First-principles data

Q: What does HSE06 ΔSCF give for an O atom (bonded to 2 Hf at 2.06 to 2.15 Å and 1 Zr at 2.11 Å; 2.8 Å from the defect's centre; 2.0 Å into the orthorhombic Hf0.5Zr0.5O2 from the interface) at an O vacancy with added 2 F (charge +1; spin moment 1 μB; at the interface) in a stack of orthorhombic Hf0.5Zr0.5O2(100) on amorphous SiO2 (remark: atoms' shifts narrowly missed their lab check; one small model of the interface; the alloy is an ordered stand-in; the mean of any spin-split line)?
A: The core-level O 1s binding-energy shift (relative to the same atom without the defect) is 0.22 eV.

Task: estimate the r2SCAN ΔSCF on HSE06 geometries result for an O atom (bonded to 1 H at 1.00 Å, 1 Al at 1.84 Å and 1 Ga at 1.93 Å; bonded to the added H; 0.8 Å into the amorphous Al2O3 from the interface at the Ga face (0001) of GaN) at an O vacancy with added 2 H (charge +4; 1.7 Å into the amorphous Al2O3 from the interface at the Ga face (0001) of GaN) in a stack of Al2O3 on GaN(0001) (remark: atoms' shifts narrowly missed their lab check; one small model of the interface; the glass has partly ordered; includes a wider rearrangement of the stack; the passivant doesn't stay bonded at the defect).
Answer: core-level O 1s binding-energy shift (relative to the mean line inside the amorphous Al2O3 without the defect) 2.20 eV

Task: estimate the r2SCAN ΔSCF result for an O atom (of a hydroxyl; neighbours Ga at 1.91 Å (which has 4 O), Zn at 2.03 Å (4 O), Zn at 2.12 Å (4 O); H at 1.027 Å; 1.03 Å from the defect) at interstitial H (charge -1; as a hydroxyl; nearest metals Zn at 2.5 Å, Ga at 2.5 Å, Zn at 2.5 Å, Ga at 2.6 Å and Ga at 3.0 Å) in non-crystalline Ga-Zn oxide of metal composition Ga:Zn = 1:1 (remark: a learned potential made the glass; metals trap two of the electrons; includes a lasting rearrangement of the glass; without the cell's charged background, about 0.2 eV higher per unit of positive charge).
Answer: core-level O 1s binding-energy shift (relative to its element's mean in the defect-free film) 1.60 eV

Q: What does HSE06 ΔSCF on r2SCAN geometries give for an O atom (neighbours Zn at 2.09 Å (which has 3 O), In at 2.11 Å (5 O), In at 2.11 Å (5 O), In at 2.33 Å (6 O); 2.56 Å from the defect) at interstitial H (charge -1; as H on metal; nearest metals Zn at 1.6 Å, In at 1.9 Å, In at 2.8 Å, Ga at 3.1 Å and In at 3.4 Å) in In-Ga-Zn oxide (amorphous, 3:2:1 metal atomic ratio) (remark: not checked against measurements; a learned potential made the glass; usually not the lowest form at this charge; includes a lasting rearrangement of the glass; without the cell's charged background, about 0.2 eV higher per unit of positive charge)?
A: The core-level O 1s binding-energy shift (relative to its element's mean in the defect-free film) is 0.13 eV.

Task: estimate the HSE06 ΔSCF result for an O atom (bonded to 2 Si at 1.60 to 1.61 Å with an angle of 145°; 7.5 Å from the defect's centre; 4.9 Å into the amorphous SiO2 from the other interface) at interstitial H (charge +1; 1.3 Å into the amorphous SiO2 from the interface) in a stack of m-phase HfO$_2$(001) on an amorphous SiO$_2$ layer (remark: atoms' shifts narrowly missed their lab check; one small model of the interface).
Answer: core-level O 1s binding-energy shift (relative to the same atom without the defect) 0.16 eV

Q: What does PBEsol ΔSCF on r2SCAN+rVV10 geometries give for an O atom (in a molecule with no bond to the surface; bonded to H and C; donating an H bond to O) of intact adsorbed 2,2,6,6-tetramethyl-3,5-heptanedione (enol) on α-cristobalite SiO$_2$(101) slab terminated by 2.4 Me3SiO and 2.4 OH groups per nm² of surface (coverage 0.61 per nm²) (remark: not checked against measurements; one of several forms of this termination)?
A: The core-level O 1s binding-energy shift (relative to O bonded to H and C in gaseous Hthd) is -0.06 eV.

Task: estimate the HSE06 ΔSCF result for an O atom (bonded to 2 Ga at 1.78 to 1.95 Å and 1 Al at 1.94 Å; 3.9 Å from the defect's centre; 0.8 Å into the amorphous InGaZnO4 from the interface) at an O vacancy with added 2 H (charge +2; 1.7 Å into the amorphous InGaZnO4 from the interface) in a stack of amorphous Al$_2$O$_3$ film on amorphous InGaZnO$_4$ (remark: atoms' shifts narrowly missed their lab check; one small model of the interface).
Answer: core-level O 1s binding-energy shift (relative to the mean line inside the amorphous InGaZnO4 without the defect) 0.67 eV

Task: estimate the r2SCAN ΔSCF result for Cu$_{La}$ in hexagonal lanthanum oxide (charge -2, atom: O with 3 La at 2.30 to 2.33 Å, 2.5 Å from the defect) (remark: such values missed their lab check).
Answer: core-level O 1s binding-energy shift (relative to the same site in the perfect crystal) -0.61 eV, core-level O 1s binding-energy shift (relative to the mean over O's sites in the perfect crystal) -0.48 eV, initial-state part of the O 1s shift (relative to the same site in the perfect crystal) -0.52 eV and final-state (screening) part of the O 1s shift (relative to the same site in the perfect crystal) -0.09 eV

Q: What does HSE06 ΔSCF give for an O atom (bonded to 2 Si at 1.62 to 1.65 Å with an angle of 137°; 3.8 Å from the defect's centre; 0.5 Å into the amorphous SiO2 from the interface) at a Si dangling bond (backed by three Si, a centre of the Pb family) (charge +1; 1.5 Å into the Si from the interface) in a stack of SiO$_2$ on (111)-oriented Si (remark: atoms' shifts narrowly missed their lab check; one small model of the interface)?
A: The core-level O 1s binding-energy shift (relative to the mean line inside the amorphous SiO2 without the defect) is -0.71 eV.

Task: estimate the PBEsol ΔSCF on HSE06 geometries result for an O atom (bonded to 3 Si at 1.73 to 1.80 Å; 0.2 Å from the defect's centre; 2.0 Å into the amorphous Si4O5N2 from the interface) at an N vacancy (charge +1; 1.9 Å into the amorphous Si4O5N2 from the interface) in a stack of Si$_4$O$_5$N$_2$ on (001)-oriented Si (remark: atoms' shifts narrowly missed their lab check; one small model of the interface; atoms move off their sites).
Answer: core-level O 1s binding-energy shift (relative to the same atom without the defect) 1.83 eV, initial-state part of the O 1s shift (relative to the same atom without the defect) 2.29 eV and final-state (screening) part of the O 1s shift (relative to the same atom without the defect) -0.46 eV

Q: What does PBEsol ΔSCF on HSE06 geometries give for an O atom (bonded to 1 Si at 1.67 Å and 1 Al at 1.85 Å with an angle of 134°; 3.7 Å from the defect's centre; 0.2 Å into the amorphous Al2O3 from the interface) at interstitial H (charge -1; 0.9 Å into the Si from the interface) in a stack of Al$_2$O$_3$ on (001)-oriented Si (remark: atoms' shifts narrowly missed their lab check; one small model of the interface)?
A: The core-level O 1s binding-energy shift (relative to the mean line inside the amorphous Al2O3 without the defect) is -0.80 eV, the initial-state part of the O 1s shift (relative to the mean line inside the amorphous Al2O3 without the defect) is 0.19 eV and the final-state (screening) part of the O 1s shift (relative to the mean line inside the amorphous Al2O3 without the defect) is -0.99 eV.

Task: estimate the LAK ΔSCF on r2SCAN geometries result for an O atom (neighbours Zn at 1.88 Å (which has 4 O), In at 2.03 Å (5 O), In at 2.16 Å (5 O); 3.18 Å from the defect) at an O vacancy with one H 3.4 Å away (charge -1; as H on metal; the missing O was bonded to 3 In and 1 Zn; the metals nearest to the vacant site are Zn at 1.6 Å, In at 1.9 Å, In at 1.9 Å, In at 2.8 Å and In at 3.4 Å) in non-crystalline In-Zn oxide of metal composition In:Zn = 1:1 (remark: not checked against measurements; a learned potential made the glass; it may ionize in a larger cell; metals trap two of the electrons, and in HSE06 such forms are almost never as stable as charge +1; without the cell's charged background, about 0.2 eV higher per unit of positive charge).
Answer: core-level O 1s binding-energy shift (relative to its element's mean in the defect-free film) -0.44 eV

Task: estimate the RPBE ΔSCF on r2SCAN+rVV10 geometries result for an O atom (in C4H10O3P; bonded to H and P; donating an H bond to O) of reacted BuPO3H2 (split into C4H10O3P (on Mo) and H (on O)) on Mo(110) with one threefold-site O atom per two top-layer Mo atoms (2×1 periodicity) (coverage 0.55 per nm²) (remark: not checked against measurements; other products may be lower).
Answer: core-level O 1s binding-energy shift (relative to O bonded to H and P in gaseous BuPO3H2, after adding the adsorbate-free surface's work function) -1.06 eV

Task: estimate the HSE06 ΔSCF on r2SCAN geometries result for an O atom (neighbours Ga at 1.92 Å (which has 5 O), Zn at 2.07 Å (4 O), In at 2.12 Å (4 O), Zn at 2.25 Å (5 O); 3.31 Å from the defect) at an O vacancy (charge 0; the missing O was bonded to 3 In; nearest metals In at 1.9 Å, In at 1.9 Å, In at 2.3 Å, Zn at 3.5 Å and Zn at 3.5 Å) in In-Ga-Zn oxide (amorphous, 3:1:2 metal atomic ratio) (remark: not checked against measurements; a learned potential made the glass).
Answer: core-level O 1s binding-energy shift (relative to its element's mean in the defect-free film) 0.41 eV

Task: estimate the PBEsol ΔSCF on HSE06 geometries result for an O atom (bonded to 3 Al at 1.74 to 1.91 Å; 3.6 Å from the defect's centre; 1.5 Å into the amorphous Al2O3 from the interface) at an O vacancy with added 2 F (charge 0; 0.2 Å into the amorphous Al2O3 from the interface) in a stack of amorphous Al$_2$O$_3$ film on amorphous SiO$_2$ (remark: atoms' shifts narrowly missed their lab check; one small model of the interface).
Answer: core-level O 1s binding-energy shift (relative to the same atom without the defect) -0.38 eV, initial-state part of the O 1s shift (relative to the same atom without the defect) -0.41 eV and final-state (screening) part of the O 1s shift (relative to the same atom without the defect) 0.03 eV

Q: What does LAK ΔSCF on r2SCAN geometries give for an O atom (bonded to 1 Hf at 1.98 Å and 3 Ta at 2.06 to 2.49 Å; 1.1 Å from the defect's centre; 1.2 Å outside the electrode's outer plane) at an N vacancy (0.3 Å outside the electrode's outer plane) in a stack of amorphous HfO2 between TaN(001) electrodes with 4.8 more O per nm² (remark: atoms' shifts narrowly missed their lab check; one small model of the interface; the stack has a lower, rebuilt form; includes a wider rearrangement of the stack; atoms move off their sites; the shift's zero is unsure by a few tenths of an eV)?
A: The core-level O 1s binding-energy shift (relative to the mean line 3 to 5.5 Å from the metal in the amorphous HfO2 without the defect) is 0.20 eV.

Task: estimate the r2SCAN ΔSCF result for an O atom (of a hydroxyl; neighbours In at 2.10 Å (which has 5 O), In at 2.23 Å (6 O); H at 0.969 Å; 0.97 Å from the defect) at interstitial H (charge -1; as a hydroxyl; nearest metals In at 2.5 Å, In at 2.6 Å, In at 2.6 Å, Ga at 2.7 Å and Zn at 3.0 Å) in In-Ga-Zn oxide (amorphous, 5:1:3 metal atomic ratio) (remark: a learned potential made the glass; it may ionize in a larger cell; metals trap two of the electrons, and in HSE06 such forms are almost never as stable as charge +1; without the cell's charged background, about 0.2 eV higher per unit of positive charge).
Answer: core-level O 1s binding-energy shift (relative to its element's mean in the defect-free film) 1.70 eV

Task: estimate the PBEsol ΔSCF on HSE06 geometries result for an O atom (bonded to 1 Ga at 2.05 Å, 2 Zn at 2.05 to 2.13 Å and 1 In at 2.09 Å; 2.9 Å from the defect's centre; 6.2 Å into the amorphous InGaZnO4 from the interface) at an O vacancy with added F (charge +1; 3.5 Å into the amorphous InGaZnO4 from the interface) in a stack of amorphous SiO2 on amorphous InGaZnO4 (model 2) (remark: atoms' shifts narrowly missed their lab check; one small model of the interface).
Answer: core-level O 1s binding-energy shift (relative to the same atom without the defect) 0.49 eV, initial-state part of the O 1s shift (relative to the same atom without the defect) 0.47 eV and final-state (screening) part of the O 1s shift (relative to the same atom without the defect) 0.02 eV

Q: What does PBEsol ΔSCF on r2SCAN geometries give for the Ga$_{Zr}$-F$_{i}$ complex in monoclinic zirconia (charge -2, on the O site with 3 Zr at 2.05 to 2.16 Å, atom: O with 1 Ga at 1.91 Å, 2 Zr at 2.07 to 2.08 Å and 1 F at 2.38 Å, 1.9 Å from the defect) (remark: such values missed their lab check)?
A: The core-level O 1s binding-energy shift (relative to the same site in the perfect crystal) is -0.33 eV and the core-level O 1s binding-energy shift (relative to the mean over O's sites in the perfect crystal) is -0.55 eV.

Task: estimate the PBEsol ΔSCF on r2SCAN+rVV10 geometries result for an O atom (in O3Ru; bonded to Ru, and to Si of the surface) of reacted RuO4 (split into ORu (on Ge and Si), 2 × O (on Ge and Si) and O (on Si)) on (100)-oriented Si$_{0.5}$Ge$_{0.5}$ with a bare surface (tilted dimers, p(2×2) superstructure) (coverage 0.82 per nm²) (remark: not checked against measurements; one random arrangement of the alloy; other products may be lower).
Answer: core-level O 1s binding-energy shift (relative to O bonded to Ru in gaseous RuO4) -5.06 eV

Task: estimate the HSE06 ΔSCF on r2SCAN geometries result for an O atom (neighbours Zn at 2.07 Å (which has 4 O), In at 2.12 Å (6 O), In at 2.12 Å (6 O), Zn at 2.18 Å (4 O), Zn at 2.40 Å (5 O); 2.4 Å from the defect) at an O vacancy with one H 2.6 Å away (charge -1; as H on metal; the missing O was bonded to 3 In and 1 Zn; the metals nearest to the vacant site are In at 1.8 Å, Zn at 2.3 Å, In at 2.3 Å, In at 2.6 Å and Zn at 2.8 Å) in In-Ga-Zn oxide (amorphous, 2:1:3 metal atomic ratio) (remark: not checked against measurements; a learned potential made the glass; it may ionize in a larger cell; metals trap two of the electrons, and in HSE06 such forms are almost never as stable as charge +1; without the cell's charged background, about 0.2 eV higher per unit of positive charge).
Answer: core-level O 1s binding-energy shift (relative to its element's mean in the defect-free film) -0.58 eV

Task: estimate the LAK ΔSCF on r2SCAN geometries result for an O atom (neighbours Zn at 1.88 Å (which has 4 O), Zn at 1.88 Å (4 O), Zn at 1.94 Å (4 O); 3.63 Å from the defect) at an O vacancy with one H 4.8 Å away (charge -1; as H on metal; the missing O was bonded to 1 In and 2 Zn; the metals nearest to the vacant site are In at 1.4 Å, Zn at 2.0 Å, Zn at 2.5 Å, Zn at 3.1 Å and Zn at 3.3 Å) in amorphous In-Ga-Zn oxide (In:Ga:Zn = 1:1:2) (remark: not checked against measurements; a learned potential made the glass; metals trap two of the electrons, and in HSE06 such forms are almost never as stable as charge +1; without the cell's charged background, about 0.2 eV higher per unit of positive charge).
Answer: core-level O 1s binding-energy shift (relative to its element's mean in the defect-free film) -1.10 eV

Q: What does r2SCAN ΔSCF on HSE06 geometries give for an O atom (bonded to 3 Al at 1.73 to 2.07 Å; 4.2 Å into the amorphous Al2O3 from the interface) in a stack of amorphous Al2O3 on amorphous In3GaZn2O8 (remark: atoms' shifts narrowly missed their lab check; one small model of the interface)?
A: The core-level O 1s binding-energy shift (relative to the mean line inside the amorphous Al2O3) is -0.53 eV.

Task: estimate the PBEsol ΔSCF on r2SCAN geometries result for the N$_{O}$-N$_{O}$ complex in α-quartz germanium dioxide (charge 0, atom: O with 2 Ge at 1.77 Å, 2.4 Å from the defect) (remark: such values missed their lab check).
Answer: core-level O 1s binding-energy shift (relative to the perfect crystal) 0.13 eV

Task: estimate the r2SCAN ΔSCF on HSE06 geometries result for an O atom (bonded to 3 Al at 1.74 to 1.96 Å; 2.8 Å from the defect's centre; 2.2 Å into the amorphous Al2O3 from the interface) at an O vacancy with added S (charge 0; 0.1 Å into the amorphous Al2O3 from the interface) in a stack of amorphous Al$_2$O$_3$ film on amorphous InGaZn$_4$O$_7$ (remark: atoms' shifts narrowly missed their lab check; one small model of the interface; includes a wider rearrangement of the stack).
Answer: core-level O 1s binding-energy shift (relative to the same atom without the defect) -0.54 eV

Task: estimate the LAK ΔSCF on r2SCAN geometries result for an O atom (neighbours Ga at 1.87 Å (which has 4 O), In at 2.00 Å (4 O), In at 2.25 Å (5 O); 2.16 Å from the defect) at an O vacancy (charge +2; the missing O was bonded to 3 In and 1 Ga; nearest metals In at 2.3 Å, Ga at 2.4 Å, In at 2.6 Å, In at 2.8 Å and In at 3.8 Å) in non-crystalline In-Ga oxide of metal composition In:Ga = 1:1 (remark: not checked against measurements; a learned potential made the glass; without the cell's charged background, about 0.2 eV higher per unit of positive charge).
Answer: core-level O 1s binding-energy shift (relative to its element's mean in the defect-free film) 0.58 eV

Q: What does r2SCAN ΔSCF on r2SCAN+rVV10 geometries give for an O atom (in C5MoO5; bonded to C; one of 5 alike) of reacted Mo(CO)6 (split into C5MoO5 (on O) and CO (on W)) on W(110) with one threefold-site O atom per two top-layer W atoms (2×1 periodicity) (coverage 0.88 per nm²) (remark: not checked against measurements; other products may be lower)?
A: The core-level O 1s binding-energy shift (relative to O bonded to C in gaseous hexacarbonylmolybdenum, after adding the adsorbate-free surface's work function) is -2.19 eV, the initial-state part of the O 1s shift (relative to O bonded to C in gaseous hexacarbonylmolybdenum, after adding the adsorbate-free surface's work function) is -0.14 eV and the final-state (screening) part of the O 1s shift (relative to O bonded to C in gaseous hexacarbonylmolybdenum, after adding the adsorbate-free surface's work function) is -2.05 eV.

Task: estimate the r2SCAN ΔSCF result for the Na$_{Zn}$-Li$_{i}$ complex in zincite (zinc oxide) (charge 0, atom: O with 1 Li at 1.87 Å, 3 Zn at 1.97 to 1.99 Å and 1 Na at 2.25 Å, 1.9 Å from the defect) (remark: such values missed their lab check).
Answer: core-level O 1s binding-energy shift (relative to the perfect crystal) -0.25 eV, initial-state part of the O 1s shift (relative to the perfect crystal) -0.41 eV and final-state (screening) part of the O 1s shift (relative to the perfect crystal) 0.16 eV

Q: What does r2SCAN ΔSCF on HSE06 geometries give for an O atom (bonded to 1 Si at 1.66 Å and 1 As at 1.80 Å with an angle of 115°; bonded to the added As; 1.0 Å into the amorphous Si3N4 from the interface) at a Si dangling bond (backed by two N and one O) with As in place of the Si (charge 0; 0.4 Å into the amorphous Si3N4 from the interface) in a stack of SiO$_2$/Si$_3$N$_4$ stack (remark: atoms' shifts narrowly missed their lab check; one small model of the interface)?
A: The core-level O 1s binding-energy shift (relative to the same atom without the defect) is -0.61 eV.

Q: What does HSE06 ΔSCF on r2SCAN geometries give for an O atom (neighbours Zn at 1.93 Å (which has 4 O), Ga at 1.96 Å (4 O), In at 2.14 Å (5 O), In at 2.58 Å (6 O); 2.04 Å from the defect) at an O vacancy with one H 3.9 Å away (charge -1; as H on metal; the missing O was bonded to 1 In, 2 Ga and 1 Zn; the metals nearest to the vacant site are Ga at 1.8 Å, In at 2.0 Å, In at 2.2 Å, Zn at 2.5 Å and In at 3.2 Å) in In-Ga-Zn oxide (amorphous, 1:2:1 metal atomic ratio) (remark: not checked against measurements; a learned potential made the glass; the structure isn't a minimum in HSE06; metals trap two of the electrons, and in HSE06 such forms are almost never as stable as charge +1; without the cell's charged background, about 0.2 eV higher per unit of positive charge)?
A: The core-level O 1s binding-energy shift (relative to its element's mean in the defect-free film) is -1.02 eV.

Task: estimate the RPBE ΔSCF on r2SCAN+rVV10 geometries result for an O atom (bonded to H, and to 4 Cu of the surface) of intact adsorbed OH on uncovered (100) face of copper (coverage 0.99 per nm²) (remark: not checked against measurements).
Answer: core-level O 1s binding-energy shift (relative to O bonded to 2 H in gaseous H2O, after adding the adsorbate-free surface's work function) -4.14 eV

Task: estimate the r2SCAN ΔSCF result for an O atom (of a hydroxyl; neighbours Ga at 1.97 Å (which has 5 O), Ga at 2.08 Å (5 O), Ga at 2.11 Å (5 O); H at 0.990 Å; 0.99 Å from the defect) at interstitial H (charge -1; as a hydroxyl; nearest metals Ga at 2.3 Å, Ga at 2.5 Å, Ga at 2.5 Å, Ga at 2.6 Å and Ga at 2.7 Å) in In-Ga-Zn oxide (amorphous, 1:4:1 metal atomic ratio) (remark: a learned potential made the glass; it may ionize in a larger cell; metals trap two of the electrons, and in HSE06 such forms are almost never as stable as charge +1; without the cell's charged background, about 0.2 eV higher per unit of positive charge).
Answer: core-level O 1s binding-energy shift (relative to its element's mean in the defect-free film) 1.24 eV